First-principles data

PBE run on HfSn2Te3S2Se, sheet, +0.5% biaxial strain in its plane finished: density of states within about 0.2 eV of the Fermi energy = 0.227 states/eV per atom, E_strain = 0.475 meV per atom, mean in-plane stress (σxx + σyy)/2 (negative in compression) = 0.318 N/m